Computed values

crystal, symmetry, system, functional, remark, result
monoclinic hafnium oxide, P21/c, "Nb–Si defect pair (Nb(Hf)–Si(Hf)), net spin 1 μB at charge 0 and 2 μB at charge -1, in a metastable form at charge 0", DD-r2SCAN, "such barriers missed their lab check, and real ones can be far lower", Marcus barrier for electron capture in charge state 0 0.24 eV
wurtzite GaN, P63mc, "Ge on Ga's site next to interstitial F, charge +1, spin 1/2, about C1 symmetry, nucleus: N with 3 Ga at 1.89 to 1.95 Å and 1 F at 2.15 Å, with the most spin", r2SCAN on HSE06 geometries, this charge is never the stable one; in a test radical the isotropic part was over 25% off the all-electron value, isotropic ¹⁴N hfcc 58.1 MHz; ¹⁴N anisotropic hyperfine constant b (A∥ = a + 2b) 38.8 MHz
amorphous In-Ga-Zn oxide (In:Ga:Zn = 10:1:1), -, "In atom (bonded to 5 O; 3.43 Å from the defect) at an O vacancy (charge +2; the missing O was bonded to 2 In and 1 Zn; nearest metals Zn at 1.7 Å, In at 2.5 Å, In at 2.6 Å, In at 3.4 Å and In at 3.5 Å)", LAK on r2SCAN geometries, "such values missed their lab check, which had only other elements; a learned potential made the glass", QCC C_Q for In-115 207 MHz
Zr(NMe2)4 adsorbed on clean Al(111), -, "coverage 0.91 per nm², intact", r2SCAN+rVV10, -, shortest Zr(adsorbate)-Al(surface) bond length 3.11 angstrom; shortest N(adsorbate)-Al(surface) bond length 1.97 angstrom; largest Zr-N bond length change upon adsorption 0.335 angstrom; largest C-N bond length change upon adsorption 0.030 angstrom
α-cristobalite SiO2(101) with a single-silanol density of 4.9 nm⁻², -, "reaction O-BF2* + H2O → O-BF(OH)* + HF (co-reactant's ligand exchange; following O-H* + BF3 → O-BF2* + HF; the grafted B is bonded to one O of the surface), 1.63 nm² cell", transition-state theory on r2SCAN+rVV10, this method missed its lab check on barriers; the products lie above the transition state, log10 of the barrier-crossing rate in s⁻¹ per vacant site from the gas phase at 100 °C and 1 Torr 3.1; log10 of the barrier-crossing rate in s⁻¹ per vacant site from the gas phase at 200 °C and 1 Torr 2.5; log10 of the barrier-crossing rate in s⁻¹ per vacant site from the gas phase at 300 °C and 1 Torr 2.1; log10 of the barrier-crossing rate in s⁻¹ per vacant site from the gas phase at 400 °C and 1 Torr 1.9; log_10 k(100 °C) for barrier crossing by the adsorbed reactant (k in s⁻¹) 3.5; log_10 k(200 °C) for barrier crossing by the adsorbed reactant (k in s⁻¹) 5.4
"decomposition of SiH3CH3* to SiH2CH3* + H* on Ru/Si-terminated RuSi(110) in the CsCl structure type, preloaded with 14.4 Si/nm²", -, 0.97 nm² cell, harmonic transition-state theory on optB88-vdW//rev-vdW-DF2, the same calculation in rev-vdW-DF2 missed its lab check on clean surfaces' barriers, log10 k_fwd (s⁻¹) at 200 °C 3.3; log10 k_fwd (s⁻¹) at 300 °C 4.6; log10 k_fwd (s⁻¹) at 400 °C 5.6; common logarithm of the reaction probability per molecule striking the surface from the gas at 300 °C -7.1
In3AlAs4, P-43m, "K on Al's site, an ordered alloy", DD-RSH-CAM, "spin-orbit coupling matters here, and is left out; a charge may not be stable", ε(-1/0) − Ev 0.54 eV; Ec − ε(-1/0) 0.61 eV; ε(-2/-1) − Ev 0.64 eV; Ec − ε(-2/-1) 0.51 eV
ordered Hf0.5Zr0.5O2, Pc, "substitutional Mn on the Hf site, polar orthorhombic phase, Hf and Zr in alternate (001) planes, charge -1, spin 2, about C1 symmetry, nucleus: Hf with 7 O at 2.04 to 2.28 Å, 3.69 Å from the atom with the most spin, mean of 2 alike", r2SCAN on HSE06 geometries, hardly checked against measurements for such a metal; the isotropic part lacks core polarization, isotropic hyperfine coupling constant of ¹⁷⁷Hf 0.66 MHz; dipolar ¹⁷⁷Hf hyperfine coupling constant T (A∥ = a_iso + 2T) 0.12 MHz
HfB2 (hafnium diboride), P6/mmm, "Co in solid solution, rich limits set by the pure elements or spontaneous vacancies, ignoring other compounds", PBEsol on r2SCAN geometries, the same calculation in r2SCAN missed its lab check; may not be converged with the cell's size; this route is in doubt, "activation energy for Hf-vacancy-mediated diffusion at equilibrium under Hf-rich conditions, referenced to the most stable site 13.47 eV; equilibrium activation energy Q for diffusion via Hf vacancies in the B-rich limit, measured from its lowest-energy site 6.64 eV"
Pd, Fm-3m, "interstitial Ar, most stable site, Ar taken from Ar gas", PBEsol on rescaled r2SCAN geometries, "not checked against measurements; run without spin, though r2SCAN would give the crystal moments; the small cell strains the interstitial, raising its energy", E_sol (no ZPE) 9.08 eV; solution energy with zero-point vibrational energy (ZPVE) evaluated at the r2SCAN level 9.12 eV
carbon substituting for silicon with added hydrogen close to the interface of SiO2 with the (0001) and (000-1) faces of 4H-SiC, -, "3.8 Å into the 4H-SiC from interface 2, the C face, (000-1), of 4H-SiC against SiO2", DFT-r2SCAN, one site in one model; the passivant doesn't stay bonded at the defect; this method missed its lab check, "C-H bond length, charge state 0 1.098 angstrom; harmonic C-H stretch frequency at charge 0 2849 1/cm; anharmonic C–H stretching frequency, charge state 0 2597 1/cm; harmonic C–D stretching frequency, charge state 0 2092 1/cm; anharmonic C-D stretching frequency, charge state 0 1960 1/cm"
2H-aluminum nitride, -, "substitutional Ir on the Al site, charge 0, spin 1, about C3v symmetry, nucleus: Al with 4 N at 1.89 to 1.90 Å, 5.4 Å from the atom with the most spin, mean of 3 alike", r2SCAN on HSE06 geometries, -, aluminum-27 nuclear quadrupole coupling eQV_zz/h 1.82 MHz; Voronoi spin population of the atom 0.001 electrons
reaction chd* → cyclo[CH2CHCHCHCHCH]* + H* on Rh(111) precovered with 1.9 acac per nm², -, "1.57 nm² cell, acac: acetylacetonate, chd: 1,3-cyclohexadiene", harmonic transition-state theory on rev-vdW-DF2, "this method missed its lab check on clean surfaces' barriers; may be too fast, as any rise to the separated fragments isn't counted", log10 k_fwd (s⁻¹) at 200 °C 11.5; log10 k_fwd (s⁻¹) at 300 °C 11.8; log10 k_fwd (s⁻¹) at 400 °C 12.0
bare InP (110) substrate, -, "C atom (in C2H6Al; bonded to 3 H and Al; C-Al 1.98 Å) of the adsorbed product of the step AlMe3 → AlMe2* + Me*, coverage 0.68 per nm²", HSE06 ΔSCF on r2SCAN+rVV10 geometries, "its lab check passed, but had no case like this; the product may have lower forms", "C 1s core-level binding energy (CLBE, from the surface's pre-adsorption vacuum level, aligned to one measured peak) 288.54 eV"
Nb2N (diniobium nitride), P-31m, "bound F–vacancy pair, with the vacancy on the Nb site,, F next to 3 Nb and 3 N", DFT-r2SCAN, -, QTAIM atomic charge q(F) -0.79 e; QTAIM atomic basin volume of F 9.8 Å3
"ZrO2 in the polar orthorhombic Pca2_1 structure with Al replacing 6.25% and Si replacing 3.12% of the cations, charge-balanced by vacancies on 1.56% of the O sites", -, "stress-free, one quasi-random Zr29Al2SiO63 cell, lowest unconstrained path found for polarization reversal in 32 formula units", HSE06 on r2SCAN+rVV10 geometries, the polar phase is strongly distorted, calculated electronic band gap (at the transition state) 5.39 eV
single carbon atom on a suspended single-layer 1H-MoS2 membrane with one sulfur atom missing from its upper side, -, -, r2SCAN+rVV10, barely checked against measurements; a lower site may be missing, "binding energy at the most stable site (relative to the free atom, positive if bound) 6.79 eV"
single Ta-for-Mo substitution in the uppermost atomic plane of Mo(111), -, -, rev-vdW-DF2, -, Δz of Ta from the topmost clean-surface atoms (positive outward) 0.08 angstrom; shift of Ta from its lattice site 0.08 angstrom; Ta–Mo nearest-neighbour distance 2.55 angstrom; AIM atomic charge q_Ta 0.30 e; maximum host-atom displacement Δr_max 0.02 angstrom
"amorphous mixed oxide of indium, gallium and zinc in the atomic proportions 5:1:6", -, "O atom (neighbours Zn at 1.94 Å (which has 4 O), Zn at 1.94 Å (4 O), In at 2.14 Å (6 O); 3.61 Å from the defect) at an O vacancy (charge 0; the missing O was bonded to 1 In and 3 Zn; nearest metals In at 1.8 Å, Zn at 1.9 Å, Zn at 2.1 Å, Zn at 2.7 Å and Zn at 3.7 Å)", HSE06 ΔSCF on r2SCAN geometries, not checked against measurements; a learned potential made the glass, O 1s BE shift vs. mean O BE of the defect-free film -0.23 eV
amorphous In-Ga oxide (In:Ga = 3:1), -, "In atom (neighbours O at 2.19, 2.21, 2.21, 2.22 and 2.23 Å; H at 1.78 Å; nearest metal In at 3.11 Å; 1.78 Å from the defect) at an O vacancy with one H 3.6 Å away (charge -1; as H on metal; the missing O was bonded to 3 In and 1 Ga; the metals nearest to the vacant site are Ga at 1.3 Å, In at 1.7 Å, In at 2.6 Å, In at 2.6 Å and In at 3.7 Å)", HSE06 on r2SCAN geometries, "such values missed their lab check, which had only other elements; a learned potential made the glass; metals trap two of the electrons, and in HSE06 such forms are almost never as stable as charge +1", QCC C_Q for In-115 -276 MHz; EFG asymmetry parameter η 0.35
one Br atom on free-standing monolayer 1H-MoS2 with O in place of one S of the upper face, -, where it lands from below, r2SCAN+rVV10, -, height above the sheet's mid-plane -4.13 angstrom; Bader net charge Q_Br -0.24 e; magnetic moment on Br within the projector augmented-wave sphere 0.41 μ_B; nearest-neighbor distance from guest Br to sheet S 2.61 angstrom; largest shift in position of a sheet atom 0.05 angstrom; total spin magnetic moment 1 μ_B
MoS2 (molybdenum disulfide), P63/mmc, "2H polytype, in tension along [10-10], other stresses relaxed", r2SCAN+rVV10, -, stored elastic energy at 1% elongation 1.2 meV/atom; stored elastic energy at 2.5% elongation 7.2 meV/atom; stored elastic energy at 5% elongation 27.4 meV/atom; stored elastic energy at 7.5% elongation 58.6 meV/atom; stored elastic energy at 10% elongation 98.9 meV/atom; stored elastic energy at 12.5% elongation 146.9 meV/atom
gaseous MoCp2, -, name: bis(cyclopentadienyl)molybdenum, binary-encounter-Bethe (BEB) theory on G0W0 levels//ωB97X-D3(BJ), not checked against measurements, Maxwellian EII rate coefficient at kT_e = 2 eV 3.2e-15 m³/s; Maxwellian EII rate coefficient at kT_e = 3 eV 1.5e-14 m³/s; Maxwellian EII rate coefficient at kT_e = 5 eV 6.8e-14 m³/s; Maxwellian EII rate coefficient at kT_e = 10 eV 2.7e-13 m³/s
amorphous InGaZnO4 of low density (4.75 g/cm³), -, "O atom (bonded to 2 Ga and 1 Zn; 3.59 Å from the defect) at interstitial H (charge -1; as a hydroxyl; nearest metals Zn at 2.6 Å, Zn at 2.7 Å, In at 3.0 Å, Ga at 3.5 Å and In at 3.8 Å)", DFT-r2SCAN, "such values missed their lab check; a learned potential made the glass; the structure isn't a minimum in HSE06; metals trap two of the electrons, and in HSE06 such forms are almost never as stable as charge +1; includes a lasting rearrangement of the glass", ¹⁷O C_Q 5.69 MHz; EFG asymmetry parameter η 0.20